Computed values

r2SCAN meta-GGA run on Sc2ZrNiCu2In3 (Amm2) finished: elastic modulus c11 = 116 GPa, elastic modulus c12 = 97.2 GPa, elastic modulus c13 = 91.7 GPa, elastic modulus c22 = 172 GPa, elastic modulus c23 = 62.2 GPa, elastic modulus c33 = 183 GPa
r2SCAN meta-GGA run on Pd2As2O7 (C2/m) finished: elastic modulus c46 = 34.6 GPa
r2SCAN meta-GGA run on CrFe2Ni (I-4m2) finished: elastic modulus c11 = 206 GPa, elastic modulus c12 = 147 GPa, elastic modulus c13 = 113 GPa, elastic modulus c33 = 235 GPa, elastic modulus c44 = 100 GPa, elastic modulus c66 = 141 GPa
r2SCAN+rVV10 run on C3H18ClLaNO13P3 (Cc) finished: elastic modulus c46 = 4.6 GPa
r2SCAN meta-GGA run on Ta5FeRu6 (Immm) finished: elastic modulus c11 = 381 GPa, elastic modulus c12 = 196 GPa, elastic modulus c13 = 199 GPa, elastic modulus c22 = 371 GPa, elastic modulus c23 = 212 GPa, elastic modulus c33 = 368 GPa
r2SCAN+rVV10 run on WMoSe3S (P3m1) finished: elastic modulus c11 = 207 GPa, elastic modulus c12 = 47.6 GPa, elastic modulus c13 = 11.0 GPa, elastic modulus c33 = 48.9 GPa, elastic modulus c44 = 15.9 GPa, elastic modulus c14 = 0.0 GPa
r2SCAN meta-GGA run on Ta2O5 (tantalum pentoxide) (Cm) finished: elastic modulus c11 = 298 GPa, elastic modulus c12 = 106 GPa, elastic modulus c13 = 82.1 GPa, elastic modulus c22 = 255 GPa, elastic modulus c23 = 66.3 GPa, elastic modulus c33 = 290 GPa
r2SCAN meta-GGA run on Sr2(SO3)(SO4) (Cm) finished: elastic modulus c46 = 12.4 GPa
r2SCAN meta-GGA run on Li3BN2 (lithium boron nitride) (P42/mnm) finished: elastic modulus c11 = 164 GPa, elastic modulus c12 = 73.1 GPa, elastic modulus c13 = 37.9 GPa, elastic modulus c33 = 90.9 GPa, elastic modulus c44 = 45.6 GPa, elastic modulus c66 = 91.3 GPa
r2SCAN meta-GGA run on Li4CaB10O16(OH)4 (Pnc2) finished: elastic modulus c11 = 150 GPa, elastic modulus c12 = 34.5 GPa, elastic modulus c13 = 44.6 GPa, elastic modulus c22 = 163 GPa, elastic modulus c23 = 32.5 GPa, elastic modulus c33 = 89.5 GPa
r2SCAN meta-GGA run on LaRuGe3 (I4mm) finished: elastic modulus c11 = 186 GPa, elastic modulus c12 = 58.1 GPa, elastic modulus c13 = 72.2 GPa, elastic modulus c33 = 168 GPa, elastic modulus c44 = 48.6 GPa, elastic modulus c66 = 54.2 GPa
r2SCAN meta-GGA run on Nd2Te4O11 (C2/c) finished: elastic modulus c46 = -9.7 GPa
r2SCAN+rVV10 run on CsB5O6(OH)4·2H2O (C2/c) finished: elastic modulus c11 = 29.0 GPa, elastic modulus c12 = 27.6 GPa, elastic modulus c13 = 7.8 GPa, elastic modulus c22 = 58.9 GPa, elastic modulus c23 = 6.5 GPa, elastic modulus c33 = 86.4 GPa
r2SCAN meta-GGA run on Na2SO4 (Cmcm) finished: elastic modulus c44 = 27.1 GPa, elastic modulus c55 = 29.6 GPa, elastic modulus c66 = 15.6 GPa
r2SCAN meta-GGA run on La3YSn2 (Ibam) finished: elastic modulus c11 = 77.5 GPa, elastic modulus c12 = 36.9 GPa, elastic modulus c13 = 21.2 GPa, elastic modulus c22 = 98.1 GPa, elastic modulus c23 = 33.0 GPa, elastic modulus c33 = 80.5 GPa
r2SCAN meta-GGA run on Y2Pt4Al5 (Fmmm) finished: elastic modulus c44 = 56.1 GPa, elastic modulus c55 = 77.5 GPa, elastic modulus c66 = 66.1 GPa